Calculated properties

Hg$_{4}$BeSe$_{5}$ (I$\bar{4}$, #82), -0.8% (100) biaxial strain
functional: HSE06
computed minimum direct band gap: 0.586 eV

WLi$_{8}$Se$_{3}$O$_{16}$ (P2, #3)
functional: PET-OMat-S (machine-learned potential)
remark: without LO-TO splitting
highest-frequency Γ mode without LO–TO splitting: 854 cm-1

AlAu$_{2}$Pd$_{2}$ (I4/mmm, #139)
functional: SCAN+rVV10
average volume per atom: 15.2 Å^3/atom

Al$_{3}$Co$_{4}$Ge (Pmmm, #47)
functional: r2SCAN
remark: doubtful: it includes the strain energy of another functional's geometry
ΔH$_{f}$: -0.41 eV atom⁻¹

C$_{4}$F$_{12}$O$_{5}$Sb$_{2}$ (C2/c, #15), P = 1 GPa
functional: HSE06+D3(BJ)
softest optical mode frequency at q = 0 (negative if unstable): 32.71 cm-1

Al$_{4}$AgCoRh$_{2}$ (R$\bar{3}$m, #166)
functional: PET-OMat-S (machine-learned potential)
G$_{H}$: 37.39 GPa
E$_{VRH}$: 103.8 GPa
single-crystal elastic constant C11: 251.9 GPa
single-crystal elastic constant C12: 125.8 GPa
single-crystal elastic constant C13: 97.66 GPa
single-crystal elastic constant C33: 243.9 GPa

C12H28NiP2Se4 (P21/c), at 6 GPa
functional: DD-RSH-CAM
computed energy band gap: 5.15 eV

ordered Pb$_{3}$HgTe$_{0.5}$S$_{0.5}$Se$_{3}$ (I4mm, #107)
functional: PBEsol
average volume per atom: 27.3 Å^3/atom